In experiments on In1 Li1 O8 W2 (C2/c), the density is 7.42 g/cm³ (X-ray density, X-ray diffraction). When In1 Li1 O8 W2 (space group P2, monoclinic) is calculated with DFT-PBEsol, the D_calc is 7.364 g/cm^3, the mean nearest-neighbour distance is 1.889 angstrom, the lattice constant a is 4.817 angstrom, the unit-cell parameter b is 5.813 angstrom, the c is 4.973 angstrom and the β angle of the conventional unit cell is 90.86 °.